Calculated properties

formula & case & method & remark & decadic logarithm of the uptake rate ratio r(Cu(111))/r(SiO₂) at 150 °C & decadic logarithm of the uptake rate ratio r(Cu(111))/r(SiO₂) at 250 °C & decadic logarithm of the uptake rate ratio r(Cu(111))/r(SiO₂) at 350 °C \\
\hline
bare Cu(111) versus amorphous SiO2 with 4.1 OH per nm² & initial uptake of tetrakis(dimethylamido)zirconium with no inhibitor, precursor at 10 Pa & transition-state theory on optB88-vdW//r2SCAN+rVV10 (no better than guessing on published processes) & r2SCAN+rVV10 missed its lab check on sticking probabilities; first steps on ideal surfaces, not a film's selectivity; one patch of a glass that a learned potential made; the slab has a lower form; this approach missed its lab check on selectivity; uptake on Cu(111) may be too high; uptake on SiO2 may be too high & 0.0 & -0.1 & -0.9 \\